According to DFT (r2SCAN), Ag interstitial at the Lomer dislocation in silicon (space group Fd-3m) (Burgers vector 1/2⟨110⟩, line along ⟨110⟩, glide plane (001), core structure: 5/7 ring, one defect per 15.4 Å of line) (remark: this method missed its lab check; the crystal between the cell's cores is strongly sheared) has a binding energy to the dislocation (positive = attractive) at a Fermi level 0.21 eV above the VBM of 1.28 eV and a binding energy to the dislocation (positive = attractive) at a Fermi level 0.54 eV above the VBM of 1.35 eV.